Calculated properties

## bare (010) face of beta-Ga₂O₃, surface O atom (bonded to 2 Ga; level with the surface's top heavy atom; one of 8 alike)
HSE06 ΔSCF on r2SCAN+rVV10 geometries results
remark: its lab check passed, but had no case like this; the surface is metastable, as it has a lower form
O 1s binding energy (referenced to the vacuum level, calibrated to one measured line): 535.42 eV
XPS chemical shift of O 1s from the substrate component: -0.87 eV

## diamond cubic Si (Fd-3m), Au on Si's site next to interstitial H, charge 0, spin 1, about Cs symmetry, nucleus: Si with 1 H at 1.69 Å, 3 Si at 2.33 to 2.35 Å and 1 Au at 2.55 Å, 2.55 Å from the atom with the most spin
DD-PBE0 on HSE06 geometries results
remark: the ground state is unsure; the isotropic part lacks core polarization
Fermi-contact hyperfine coupling a for silicon-29: -3.54 MHz
anisotropic ²⁹Si hyperfine constant b (A∥ = a + 2b): -5.68 MHz

## zinc-blende Si₀.₅Ge₀.₅, V(Si)–Hᵢ complex, an ordered alloy, charge -1, spin 1, about C3v symmetry, nucleus: H with 1 Ge at 1.53 Å, part of the defect, 2.71 Å from the atom with the most spin
PBEsol on HSE06 geometries results
isotropic component of the ¹H hyperfine tensor: -0.87 MHz
axial component b of the ¹H hyperfine tensor (with A∥ = a + 2b): 0.37 MHz
atomic spin population (Voronoi partitioning): 0.052 electrons

## interstitially incorporated N₂ molecule in amorphous indium-gallium oxide (In:Ga molar ratio of 2:1), averaged over sites adjacent to voids, E_F at the CBM, relative to N₂ gas
DD-PBE0 results
remark: a learned potential made the glass; not checked against measurements; without dispersion
E_form, charge state 0: 1.83 eV

## Y-doped, O-deficient tetragonal ZrO₂ (P42/nmc) with Y on 6.25% of cation sites and compensating vacancies on 1.56% of O sites, fully relaxed, single Zr₃₀Y₂O₆₃ SQS
r2SCAN+rVV10 results
average QTAIM atomic charge of Y: 2.26 e
average QTAIM atomic charge of Zr: 2.70 e
average QTAIM atomic charge of O: -1.36 e

## gaseous WF5(NEt2), name: (diethylamido)pentafluorotungsten
B2GP-PLYP-D3(BJ)//ωB97X-D3(BJ) results
remark: not checked against measurements; the ion is at best metastable
IE_ad: 9.13 eV

## NH₂ overlayer on C54 TiSi₂(131) (mixed Si/Ti termination, a < b < c), lateral cell area: 1.11 nm²
rev-vdW-DF2 results
remark: not checked against measurements; lies above a mixture of thinner and denser layers in rev-vdW-DF2
average formation energy per adsorbed species at 12.7 per square nanometre, relative to NH₃ and H₂ in the gas phase: -0.37 eV

## conversion of adsorbed Mo(NH)Cl₂ to adsorbed Mo(HCl)NCl on Mo/N-terminated β-Mo₂N(001)
harmonic transition-state theory on rev-vdW-DF2 results
remark: this method missed its lab check on barriers; only an estimate, as no saddle converged
lg(k_fwd/s⁻¹) at 200 °C: -7.7
lg(k_fwd/s⁻¹) at 300 °C: -4.0
lg(k_fwd/s⁻¹) at 400 °C: -1.4
base-10 logarithm of the reverse reaction rate constant in s⁻¹ at 300 °C: 10.3

## clean monoclinic HfO₂(1̄11), ordered monolayer of the sulfonic acid C6H6O3S (R-SO3H → RSO3* + H*, R = phenyl, H* on a surface anion), molecules packed at 2.29 per nm², 1 to a cell
optB88-vdW on rev-vdW-DF2 geometries results
remark: this kind of calculation missed its lab check; such changes were mostly too negative
coating-induced vacuum level shift without band bending: -0.46 eV

## InGaZnO₄ in a low-density amorphous state at 5.53 g/cm³, O atom (bonded to 1 In, 1 Ga and 1 Zn at 1.85 to 2.06 Å), quenched sample no. 8, free of defects
HSE06 on r2SCAN geometries results
remark: such values missed their lab check; a learned potential made the glass
¹⁷O QCC (C_Q): 5.26 MHz

## bilayer of WSSe (S-W-Se from the bottom) on MoSSe (S-Mo-Se from the bottom) in AbA CbC stacking, sites labeled bottom to top, uppercase for anions and lowercase for cations, strained to the same lattice parameter
DFT (LDA) results
remark: not checked against measurements
valence band edge referenced to the upper vacuum level: -4.766 eV
conduction band minimum relative to the top vacuum level: -3.598 eV

## GaMe3 adsorbed on bare In0.5Ga0.5As(110), coverage 0.69 per nm², intact
RPBE-D3//r2SCAN+rVV10 results
remark: the same calculation in r2SCAN+rVV10 missed its lab check; the alloy is an ordered stand-in; at best metastable, as a reacted form is lower in r2SCAN+rVV10
energy of adsorption, negative when adsorption is favorable: -0.78 eV

## α-Al2O3 (R-3c), P on O's site, net spin 0 μB at charge +3 and 1 μB at charge +2, in a metastable form at charge +3
DD-r2SCAN results
remark: it has rearranged away from the named sites; one charge is never the lowest (negative U); such values missed their lab check
classical (Franck-Condon) emission energy for radiative electron capture at charge +3: 3.15 eV
vertical optical transition energy for electron ionization at q = +2: 8.63 eV
vertical photoluminescence energy for hole capture at charge +2: 1.52 eV
Franck-Condon photoionization energy for hole release from charge +3: 7.00 eV

## gas-phase dissociation SnF4(py)⁺ (in loosely held pieces) → SnF3(py)⁺ + F, py: pyridine
ωB97M-V//ωB97X-D3(BJ) results
remark: not checked against measurements
E_diss at 0 K: 1.62 eV

## asymmetric 40.5° grain boundary (5 -14 3)/(-5 -13 6) (Σ23) in CsCl-type NiAl
DFT (r2SCAN) results
remark: not checked against measurements
grain boundary energy per unit area: 1.38 J/m^2

## amorphous In-Ga-Zn-O (In:Ga:Zn = 2:1:3), In atom (neighbours O at 2.11, 2.12, 2.15, 2.21, 2.25 and 2.39 Å; nearest metal Zn at 2.93 Å; 5.15 Å from the defect) at an O vacancy (charge +1; the missing O was bonded to 1 In, 1 Ga and 2 Zn; nearest metals Ga at 1.8 Å, Zn at 2.2 Å, Zn at 2.3 Å, In at 2.5 Å and Zn at 3.5 Å)
DFT (r2SCAN) results
remark: not checked against measurements; a learned potential made the glass; this method's Ga and In couplings were 30 to 70% too small in two measured radicals; the isotropic part lacks core polarization; this form is never the stable one in HSE06
A_iso(¹¹⁵In): 47.8 MHz
¹¹⁵In hyperfine coupling tensor principal component (smallest in magnitude): 45.5 MHz
principal ¹¹⁵In hyperfine coupling constant of intermediate magnitude: 46.1 MHz
largest-magnitude principal value of the ¹¹⁵In hyperfine tensor: 51.9 MHz

## ordered Hf₀.₅Zr₀.₅O₂ (Pc, #7), Siᵢ diffusion, an ordered alloy, path: the lowest for long-range travel along one line, charge +4
DFT-PBEsol results
remark: not checked against measurements
migration barrier: 2.06 eV

## polar orthorhombic (Pca21) HfO2 with La on 12.5% of the cation sites and compensating vacancies on 3.12% of the O sites, with the dopants clustered on neighbouring sites, stress-free, Hf28La4O62 cell
r2SCAN+rVV10 results
remark: the polar phase is strongly distorted
mass per unit volume: 9.799 g cm⁻³
effective phonon frequency of the polar modes: 257 1/cm

## gaseous tmeda, name: tetramethylethylenediamine
ωB97X-D3(BJ) results
net charge on each CH₃ group from Hirshfeld population analysis: 0.05 e
Hirshfeld charge q(N) per atom: -0.15 e
net charge on each CH₂ group from Hirshfeld population analysis: 0.05 e

## F-substituted bixbyite In₂O₃(111) (initially bare, 3.4 O nm⁻² replaced, 2 F for each), reaction O(surface) + F2(g) → 2 F(surface) + 1/2 O2(g), A = 1.78 nm² per surface cell
rev-vdW-DF2//r2SCAN+rVV10 results
remark: not checked against measurements; a rebuilt layer, which a real surface needn't reach
mean reaction energy between zero coverage and this coverage: -4.52 eV

## polar Pca2₁ orthorhombic ZrO₂, (101)-oriented film, -1% biaxial strain
DFT (r2SCAN) results
remark: not checked against measurements
computed E_gap: 4.40 eV

## otherwise clean, siloxane-terminated (0001) surface of α-quartz SiO₂ at an adsorbed HF coverage of 2.8 nm⁻², A = 1.44 nm² per surface cell
r2SCAN+rVV10 results
remark: a rebuilt layer, which a real surface needn't reach; from a provisional projection
average ICOHP of the H-O bonds for added H coordinated to 1 O: -9.61 eV
average covalent bond order ICOBI between H and O for newly added H bonded to 1 O: 0.74

## gas-phase reaction TaBr5 + SiH4 → TaHBr4 + SiH3Br
r2SCAN-D4//PBE0-D3(BJ) results
remark: not checked against measurements
ΔrH(298 K): 36.2 kJ mol⁻¹

## amorphous In-Ga-Zn-O (In:Ga:Zn = 5:1:6), Zn atom (bonded to 4 O at 1.93 to 2.00 Å), quenched sample no. 3, free of defects
r2SCAN with semicore states results
remark: such values missed their lab check; a learned potential made the glass
zinc-67 quadrupolar coupling C_Q: 24.0 MHz